Simulation summary

Compound; Symmetry; System; Method; Result
MgCa₃Te₄O₁₆; C2; -; r²SCAN; volume 13 Å³ per atom
Cu2HfP2; P-3m1; -1.5% biaxial strain in the (0001) plane; HSE06; "density of states within about 0.2 eV of the Fermi level 0.085 states/eV per atom; energy relative to the unstrained cell 6.121 meV/atom; mean in-plane stress, positive in tension -4.355 GPa"